Computed values

Crystal; Symmetry; Functional; Result
Y3CoB7; Cmcm; r2SCAN; "Y-4d N(EF) per eV per Y atom 0.35; Co-3d N(EF) per eV per Co atom 0.56; B-2p N(EF) per eV per B atom 0.093"
MgPd₉Al₂; P4/mmm; r2SCAN; "Pd-4d N(EF) per eV per Pd atom 0.86; Al-3p N(EF) per eV per Al atom 0.14"